First-principles data

Q: What does r2SCAN+rVV10//rev-vdW-DF2 give for the formation of 2 NH2* from N2H4* on Mo(321) at a precoverage of 9.0 CO nm⁻² (A = 1.11 nm²) (remark: the same calculation in rev-vdW-DF2 missed its lab check on clean surfaces' barriers; the layer has a lower arrangement that the search missed; counts from the reactant's rearranged layer; the search may have missed a lower arrangement of the layer)?
A: The energy of the transition state less that on the clean surface, both relative to the gas is -0.15 eV.

Task: estimate the r2SCAN+rVV10 result for the reaction Cl(g) → Cl(surface) on initially bare Au(111), after adsorbing 6.9 Cl per nm² (0.87 nm² cell) (remark: this method missed its lab check; a rebuilt layer, which a real surface needn't reach).
Answer: mean reaction energy (from zero up to this coverage) -2.51 eV

Q: What does RPBE at r2SCAN's lattice give for the N–Hf complex (N_O–Hf_La) in hexagonal lanthanum oxide (C1-symmetric defect at the 4-fold O site, q = +3)?
A: The bond length N-O (at the defect) is 1.379 Å.

Task: estimate the harmonic transition-state theory on optB88-vdW//rev-vdW-DF2 result for RuCl4* dissociation to RuCl3* + Cl* over Al-precovered, Al-terminated RuAl(100) (14.9 adatoms/nm²) (A = 1.07 nm²) (remark: the same calculation in rev-vdW-DF2 missed its lab check on clean surfaces' barriers; the saddle has no imaginary mode on a rigid slab; the layer is metastable; the saddle is mainly another motion than the bond's breaking; may be too fast, as any rise to the separated fragments isn't counted).
Answer: log10 of the reaction probability per collision from the gas (300 °C) 0.0

Q: What does r2SCAN+rVV10 give for one Xe atom in a-TiSi2O6 (at one cell's bottleneck, in a ring of 3 Ti, 6 Si and 9 O atoms, centred 1.66 Å from the nearest atom of the undisturbed glass, closest contact Xe to Ti 2.81 Å) (remark: a learned potential made the glass)?
A: The length of the hop over the barrier is 5.2 Å, the largest net move of an atom of the glass in the hop over the barrier is 1.6 Å, the barrier of that single hop from its shallower side (at coarser settings) is 0.94 eV and the barrier of that single hop from its deeper side (at coarser settings) is 1.00 eV.

Q: What does DFT (r2SCAN) give for an O atom (bonded to 3 Ga; 3.88 Å from the defect) at an O vacancy holding two H (charge +2; as one H on metal and a hydroxyl; the missing O was bonded to 2 In, 1 Ga and 1 Zn; nearest metals Zn at 2.0 Å, In at 2.2 Å, In at 2.3 Å, Ga at 2.5 Å and In at 3.4 Å) in amorphous In-Ga-Zn oxide (In:Ga:Zn = 1:2:1) (remark: such values missed their lab check; a learned potential made the glass)?
A: The quadrupole coupling C_Q of ¹⁷O is 4.29 MHz and the field-gradient asymmetry η is 0.53.

Q: What does optB86b-vdW on r2SCAN geometries give for Be diffusing by the vacancy mechanism in zirconium nitride in #225 (substituting for Zr, as a complex with a vacant Zr site) (remark: not checked against measurements)?
A: The solute-vacancy binding energy (positive if they attract) is 0.32 eV.

Q: What does ωB97X-D3(BJ) give for the pre-reactive complex for the protonolysis reaction ScClF2 + HF → ScF3 + HCl in the gas phase (spin multiplicity 1)?
A: The H-Cl distance (bond that the reaction forms) is 2.02 Å and the H-Cl Mayer bond order (bond that the reaction forms) is 0.16.

Q: What does RPBE + harmonic transition-state theory on rescaled r2SCAN geometries and vibrations give for one additional F atom incorporated in an amorphous Ti42Si8N50 matrix (mean across supercells, quantum tunneling not included) (remark: not checked against measurements; a most stable site has a host atom moved to another place, and a lower one may have been missed; mostly host atoms move at a saddle, so the prefactor is poor; for H in metallic glasses such barriers are mostly above the measured ones; a learned potential made the glass; may be off by several orders of magnitude)?
A: The log10 of the diffusivity in m²/s (25 °C) is -52.3, the log10 of the diffusivity in m²/s (100 °C) is -43.2 and the log10 of the diffusivity in m²/s (400 °C) is -27.0.

Q: What does LAK ΔSCF on r2SCAN geometries give for an In atom (neighbours O at 2.16, 2.19, 2.20, 2.21, 2.23 and 2.34 Å; nearest metal Zn at 2.99 Å) in a-InGaZnO (In:Ga:Zn = 2:3:1) (quenched structure 3, no defects) (remark: not checked against measurements; a learned potential made the glass)?
A: The core-level In 3d binding-energy shift (relative to its element's mean in the defect-free film) is 0.32 eV.

Task: estimate the TASK on r2SCAN geometries result for BAs (F-43m) at a substitutional C doping level of 5.7×10²⁰ cm⁻³ (B-site dopant fraction x = 1.56%) (periodic neutral impurities, r2SCAN lattice of the undoped host, spin-orbit coupling neglected) (remark: not checked against measurements; its carriers are neither clearly free nor bound).
Answer: shift on doping of the lowest level into which the conduction band edge splits -0.134 eV, spectral weight of the lowest level into which the conduction band edge splits 60 %, shift on doping of the second-lowest level into which the conduction band edge splits -0.009 eV, spectral weight of the second-lowest level into which the conduction band edge splits 30 %, shift on doping of the third-lowest level into which the conduction band edge splits 0.501 eV and spectral weight of the third-lowest level into which the conduction band edge splits 9 %

Task: estimate the r2SCAN with semicore states result for a Ga atom (bonded to 4 O at 1.81 to 1.88 Å) (the higher in coupling of 2 such) in amorphous Ga-Zn oxide (Ga:Zn = 1:5) (defect-free, quenched sample 5) (remark: such values missed their lab check; a learned potential made the glass).
Answer: quadrupole coupling C_Q of ⁷¹Ga 17.7 MHz

Task: estimate the DFT (r2SCAN) result for S trapped at a vacancy of Ti in TiAl3 in I4/mmm (S next to 3 Ti and 9 Al, one Al atom moved from its own site to a site of Ti).
Answer: Bader charge of S -1.45 e and Bader volume of S 20.2 Å³

Task: estimate the r2SCAN-D4//ωB97X-D3(BJ) result for the Te(NiPr2) + H⁺ + 2e⁻ channel in the electron ionization of gas-phase TeH(NiPr2) (remark: not checked against measurements).
Answer: thermochemical threshold energy at 0 K 15.92 eV

Q: What does harmonic transition-state theory on rev-vdW-DF2 give for HCOOH(ads) → HCO(ads) + OH(ads) on Cp-precovered Ru(0001) (1.3 (Cp) per nm²) (A = 1.59 nm²) (remark: this method missed its lab check on clean surfaces' barriers; an adsorbed state may be short-lived)?
A: The log10 of the backward rate constant in s⁻¹ (300 °C, per site at unit coverages) is 5.5.

Task: estimate the r2SCAN on r2SCAN+rVV10 geometries result for the reaction Ti-O + H2 → Ti-H + H-O of one molecule with one Ti-O bond in amorphous SrTiO3 (at one 1.84 Å bond picked for a low product, with the attacked Ti bonded to 5 O, and the leaving O to 1 Ti and 4 Sr at angles of 89°, 95°, 105° and 159° to the bond) (remark: the same calculation in r2SCAN+rVV10 missed its lab check on reaction energies; a learned potential made the glass; other bonds change too; the search is unsure in glasses with a metal; reducing the cations instead may be far more favourable; the attacked bond doesn't fully break).
Answer: reaction energy (from the free gas and the empty glass, negative if favourable) 0.22 eV

Q: What does harmonic transition-state theory on optB88-vdW//rev-vdW-DF2 give for the dmap (1-dimethylamino-2-propoxide) elimination step Al(dmap)(CH3)* → Al(CH3)* + dmap* on Al-terminated NiAl(100) (dmap: 1-dimethylamino-2-propoxide) (remark: the same calculation in rev-vdW-DF2 missed its lab check on barriers; the barrier may be far too high, as the path may not begin at the reactant's lowest pose; DFT didn't follow the whole path)?
A: The log10 of the forward rate constant in s⁻¹ (200 °C) is 7.5, the log10 of the forward rate constant in s⁻¹ (300 °C) is 8.5, the log10 of the forward rate constant in s⁻¹ (400 °C) is 9.1 and the log10 of the backward rate constant in s⁻¹ (300 °C, per site at unit coverages) is 3.4.

Q: What does r2SCAN+rVV10 give for the band of the rock of CH3 bonded to C (mixed with the rock of CH2 bonded to C and O; the 3rd highest in wavenumber of 3 such; 3 modes per cell) at the reacting site after the step O-H* + Hf(OEt)4 → O-Hf(OEt)3* + EtOH on alpha-cristobalite SiO2 (101) surface carrying 4.9 × 10¹⁴ single silanols/cm² (simulation cell of 1.6 nm²) (remark: such values missed their lab check in r2SCAN+rVV10; the product may have lower forms)?
A: The harmonic wavenumber of the band's lowest mode is 799 cm-1 and the harmonic wavenumber of the band's highest mode is 812 cm-1.

Q: What does hybrid DFT (HSE06) give for the Mg–C complex (Mg_B–C_B) in hexagonal boron nitride (at the measured lattice, charge +1, spin 1/2, about C1 symmetry, nucleus: N with 2 B at 1.40 to 1.41 Å and 1 Mg at 1.94 Å, 2.66 Å from the atom with the most spin)?
A: The isotropic ¹⁴N hyperfine coupling a is 40.0 MHz, the axial ¹⁴N hyperfine coupling b (A∥ = a + 2b) is 13.6 MHz, the quadrupole coupling eQVzz/h of ¹⁴N is -1.27 MHz, the field-gradient asymmetry η is 0.80, the net spin on the atom (in its Voronoi cell) is 0.257 electrons and the net s spin on the atom (in its PAW sphere) is 0.017 electrons.

Q: What does HSE06 on r2SCAN geometries give for an O atom (bonded to 1 In, 1 Ga and 1 Zn; 3.33 Å from the defect) at interstitial H (charge -1; as H on metal; nearest metals In at 1.9 Å, In at 2.0 Å, In at 3.0 Å, Zn at 3.5 Å and Zn at 3.6 Å) in amorphous In-Ga-Zn oxide (In:Ga:Zn = 2:1:3) (remark: such values missed their lab check; a learned potential made the glass; usually not the lowest form at this charge; includes a lasting rearrangement of the glass)?
A: The quadrupole coupling C_Q of ¹⁷O is 3.55 MHz.

Task: estimate the TASK on r2SCAN geometries result for BAs (F-43m) with a substitutional oxygen concentration of 1.1×10²¹ cm⁻³ (3.12% of the arsenic sublattice) (ordered neutral dopants, lattice constants fixed at pristine r2SCAN values, dopant site symmetry mm2, SOC neglected) (remark: not checked against measurements; another form is close in energy, and other methods may prefer it).
Answer: magnetic moment per dopant 1 μB, magnetic moment on O 0.02 μB and magnetic moment on O's neighbors 0.45 μB

Task: estimate the r2SCAN-D4//ωB97X-D3(BJ) result for the gas-phase dissociative electron attachment e⁻ + GaMe2(iPr-amd) → GaMe2⁻ + iPr-amd (iPr-amd: N,N'-diisopropylacetamidinato) (remark: not checked against measurements).
Answer: thermochemical threshold energy at 0 K 3.20 eV

Task: estimate the PBE0-D3(BJ)/SMD//B3LYP-D4 result for HF attack in water that cleaves the Si–N bond at the Si(OH)-NH corner of a Si4(NH)6 cage (a model of silicon nitride with the other corners H-capped) (3 additional explicit water molecules, 1 M etchant, associative pathway, not the lowest path found) (remark: this method missed its lab check; ωB97M-V's Si-N barriers are far below those from measured etch rates).
Answer: Gibbs energy barrier at 25 °C (largest rise from the reactants or any minimum reached first) 29.1 kJ/mol

Q: What does hybrid DFT (HSE06) give for a Mn substitutional on Ga in zinc-blende gallium phosphide (charge 0, spin 2, about C3v symmetry, nucleus: P with 4 Ga at 2.36 Å, 5.98 Å from the atom with the most spin, mean of 3 alike) (remark: the isotropic part lacks core polarization)?
A: The principal ³¹P hyperfine value (smallest in size) is 3.06 MHz, the principal ³¹P hyperfine value (middle in size) is 3.12 MHz and the principal ³¹P hyperfine value (largest in size) is -5.15 MHz.

Task: estimate the DD-RSH-CAM result for Re on Al's site in CuAu-ordered GaAlAs2 in P-4m2 (an ordered alloy) (remark: spin-orbit coupling matters here, and is left out; less sure for a partly filled d or f shell).
Answer: transition level above valence band (+1/0) 0.58 eV, transition level below conduction band (+1/0) 1.44 eV, transition level above valence band (0/-1) 1.81 eV and transition level below conduction band (0/-1) 0.20 eV

Q: What does HISS give for interstitial oxygen near the interface between SiO2 and Si(110) (1.7 Å within the Si at interface 1, 2 Si bonding partners in the 0 state and 2 Si in the -2 state, EF = VBM(Si), O2 molecule as reference) (remark: one site in one model; the defect moves or rebonds away from this site; not checked against measurements)?
A: The formation energy (charge 0) is -3.50 eV.

Task: estimate the DFT (r2SCAN) result for fluorine interstitial (F_i) in a-In-Ga-Zn-O with In:Ga:Zn = 1:1:4 (site-averaged value) (remark: a learned potential made the glass; not checked against measurements; a lower hop is often missed; one hop doesn't show how mobile it is).
Answer: lowest single-hop barrier (charge -1, F moves to another place) 0.79 eV

Q: What does CCSD(T)//ωB97X-D3(BJ) give for the gas-phase dissociation PMe2(OtBu) → PMe(OtBu) + CH3 (remark: not checked against measurements)?
A: The bond dissociation energy at 0 K is 3.03 eV.

Q: What does BEEF-vdW on rev-vdW-DF2 geometries give for an ordered monolayer of the amine C18H39N (R-NH2 → RNH2*, R = octadecyl) on clean monoclinic ZrO2(001) (packing density 3.73 molecules/nm², 1 per supercell) (remark: this kind of calculation missed its lab check; such changes were mostly too negative; the surface may rebuild to a lower form)?
A: The change in work function on coating (the step in the vacuum level, with no band bending) is -2.29 eV.

Q: What does r2SCAN+rVV10 give for Co_6 adsorbed on pristine rutile TiO2(110) (best structure from the search, no reaction with the substrate) (remark: this method missed its lab check; includes a change of depth between the clusters; depends on the slab's thickness)?
A: The energy to split into adsorbed clusters of 4 and 2 atoms is 0.62 eV and the energy to split into adsorbed clusters of 3 and 3 atoms is 0.67 eV.

Q: What does HSE06//r2SCAN+rVV10 give for the removal of one surface atom as GeCl4(g) on pristine p(2×2)-reconstructed Si0.5Ge0.5(100) slab with tilted dimers after Cl adsorption at 9.8 per nm² (cell area 1.23 nm²) (remark: not checked against measurements; a rebuilt layer, which a real surface needn't reach; an upper bound; one random arrangement of the alloy)?
A: The removal energy (at the easiest site found, with any ligands taken from the surface) is 2.22 eV.

Task: estimate the ωB97M-V//ωB97X-D3(BJ) result for the reactant complex of the gas-phase protolysis IrF6 + CH3SH → Ir(CH3S)F5 + HF (quartet) (remark: not checked against measurements; strong spin-orbit coupling is left out).
Answer: enthalpy at 298 K relative to the separated reactants -82.8 kJ/mol